At the r2SCAN level, TiLi₆Si (R3̄m, rhombohedral) shows a ΔEf of -0.1 eV per atom.
At the r2SCAN level, La₃Ca₂Ge₅ (P6₃/mmc, hexagonal) shows a ΔEf of -0.7 eV per atom.
At the r2SCAN+rVV10 level, Ru₂SnSe₄ (Pca2₁, orthorhombic) shows a ΔEf of -0.4 eV per atom.
According to r2SCAN, ReMn₃N₄ (I222, orthorhombic) has a ΔEf of -0.4 eV per atom.
At the r2SCAN+U level, AlCu₅Li₂Cs₄F₂₄ (P2/m, monoclinic) shows a ΔEf of -2.4 eV per atom.
At the r2SCAN level, Hf₃N₄ (C2/m, monoclinic) (no spin) shows a ΔEf of -1.9 eV per atom.
According to r2SCAN, Ta₃SiBi₂ (P1̄, triclinic) has a ΔEf of -0.3 eV per atom.
At the r2SCAN level, ZnCu₃O₄ (P4̄m2, tetragonal) shows a ΔEf of -1.0 eV per atom.
According to r2SCAN, Sr2NbMoO6 (P4/mbm) has a ΔEf of -2.9 eV per atom.
According to r2SCAN+rVV10, CaBaTl₈Te₆ (I4/m, tetragonal) has a ΔEf of -0.8 eV per atom.
According to r2SCAN+rVV10, Cu₃YSb₃ (P6₃/m, hexagonal) has a ΔEf of -0.4 eV per atom.
According to r2SCAN, ScZnO (P4/nmm, tetragonal) has a ΔEf of -2.1 eV per atom.
According to r2SCAN+rVV10, SnNiTe₃ (P2₁/m, monoclinic) has a ΔEf of -0.2 eV per atom.
According to r2SCAN, CaLa3Mg5 (P4/nmm) has a ΔEf of -0.1 eV per atom.
At the r2SCAN+rVV10 level, Nb4P3N (P63/mmc) (no spin) shows a ΔEf of -1.1 eV per atom.
At the HSE06 level, ScAl2N3 (Cmc21) shows a ΔEf of -1.6 eV per atom.
At the r2SCAN+rVV10 level, CrHo₂O₂S₄ (P3̄m1, trigonal) shows a ΔEf of -2.2 eV per atom.
According to r2SCAN, TiU₂C₂ (I4/mmm, tetragonal) has a ΔEf of -0.2 eV per atom.
At the r2SCAN level, Ga₂CuSi₂N₅ (P6̄m2, hexagonal) shows a ΔEf of -0.5 eV per atom.
According to r2SCAN, ZrPd2 (I4/mmm) has a ΔEf of -0.8 eV per atom.
At the r2SCAN level, W₂BaTe₅ (P1̄, triclinic) shows a ΔEf of -0.5 eV per atom.
At the r2SCAN+rVV10 level, Ge₃Se₄ (P3, trigonal) shows a ΔEf of -0.3 eV per atom.
At the r2SCAN level, PdZrO3 (P21) shows a ΔEf of -2.4 eV per atom.
At the r2SCAN+rVV10 level, In₂ZnTe₄ (I4̄2m, tetragonal) shows a ΔEf of -0.5 eV per atom.
According to r2SCAN+rVV10, Ag₃Ru₂As₅ (P1̄, triclinic) has a ΔEf of -0.2 eV per atom.
According to r2SCAN+rVV10, Au₃RuP₃ (P2₁/m, monoclinic) has a ΔEf of -0.3 eV per atom.
At the r2SCAN+U level, Mn₂Y₂O₅ (Cmcm, orthorhombic) shows a ΔEf of -3.0 eV per atom.
According to r2SCAN, ZnAgBaO₃ (Amm2, orthorhombic) has a ΔEf of -1.6 eV per atom.
According to r2SCAN, TiCaN₂ (P4/nmm, tetragonal) (no spin) has a ΔEf of -1.6 eV per atom.
According to r2SCAN+U, CrAu₂PtO₆ (Pn3̄, cubic) has a ΔEf of -0.8 eV per atom.
At the r2SCAN+U+rVV10 level, Fe₉(OH)₂₇·5H₂O (P1, triclinic) shows a ΔEf of -1.2 eV per atom.
According to r2SCAN+rVV10, OsLaP (P4/nmm, tetragonal) has a ΔEf of -0.9 eV per atom.